DFT results

## Rh5Ge3 (space group Pbam, no. 55)
r²SCAN results
density of states within about 0.4 eV of the Fermi level: 0.505 states/eV per atom

## Zr3SSe4Te (space group P3m1, no. 156)
r2SCAN+D3(BJ) results
density of states within about 0.4 eV of the Fermi level: 0.154 states/eV per atom

## Hf3Zr3Co4Si6 (space group Amm2), Ru substituting for Co (site 2 of 2), 1 in 12
r2SCAN+rVV10 results
density of states within about 0.4 eV of the Fermi level: 0.688 states/eV per atom

## ZrRuRhGa (space group F-43m, no. 216), zirconium-site tungsten, substituted fraction x = 1/8
HSE12 results
density of states within about 0.4 eV of the Fermi level: 0.271 states/eV per atom

## CoPdP (space group P4/nmm), Ni substituting for Co, 1 in 8
HSE06 results
density of states within about 0.4 eV of the Fermi level: 0.234 states/eV per atom

## LaNiCu11 (space group P-1, no. 2), neutral vacant copper site (next to 12 Cu, 1 La and 1 Ni), 26-atom host supercell
HSE06 results
density of states within about 0.4 eV of the Fermi level: 0.274 states/eV per atom

## Ir7Rh3 (space group P-1, no. 2), rhodium-site platinum (next to 12 Ir), substituted fraction x = 1/9
r2SCAN+SOC results
density of states within about 0.4 eV of the Fermi level: 1.037 states/eV per atom

## La2Ir5Ni5 (space group Pmmm, no. 47), iridium-site copper (next to 4 Ir and 4 Ni), substituted fraction x = 1/10
r2SCAN-L results
density of states within about 0.4 eV of the Fermi level: 0.960 states/eV per atom

## MnFe2Pd4Ni5 (space group P4/mmm)
TM results
density of states within about 0.4 eV of the Fermi level: 0.740 states/eV per atom
spin polarisation near the Fermi level: -48.89 %
largest spin moment on one atom: 3.408 μB

## Co2Ni6SiGe3 (space group Pm, no. 6), neutral silicon-on-cobalt antisite defect (next to 3 Ge, 8 Ni and 2 Si), 24-atom host supercell
PBEsol results
density of states within about 0.4 eV of the Fermi level: 0.496 states/eV per atom

## Ca2Rh3As (space group R-3m, no. 166), neutral hydrogen interstitial, 24-atom host supercell
r²SCAN results
density of states within about 0.4 eV of the Fermi level: 0.475 states/eV per atom

## ErAuCu4 (space group F-43m), Zn substituting for Cu, 25% Zn
OFR2 results
density of states within about 0.4 eV of the Fermi level: 0.923 states/eV per atom
spin polarisation near the Fermi level: -54.42 %
net spin moment of the cell: 2.76 μB
largest spin moment on one atom: 2.696 μB